Crystal & Space group & System & Method & Remark & Zr-91 spin-dipolar hyperfine constant A$_{dip}$ (A∥ = A$_{iso}$ + 2A_dip) [MHz] \\
\hline
monoclinic ZrO$_{2}$ & P2$_{1}$/c & substitutional Si on the Zr site next to substitutional Ga on the Zr site, charge 0, spin 1/2, about C1 symmetry, nucleus: Zr with 7 O at 2.06 to 2.22 Å, 2.22 Å from the atom with the most spin & hybrid DFT (HSE06) & a lower, rearranged state exists; the isotropic part lacks core polarization & 0.72 \\
HfZrO4 & Pc & Sr on Hf's site next to W on Hf's site, polar orthorhombic phase, Hf and Zr in alternate (001) planes, charge +1, spin 1/2, about C1 symmetry, nucleus: Zr with 7 O at 2.03 to 2.29 Å, 4.02 Å from the atom with the most spin & r2SCAN on HSE06 geometries & this charge is never the stable one; the isotropic part lacks core polarization; in a test radical the isotropic part was over 25% off the all-electron value & -5.41 \\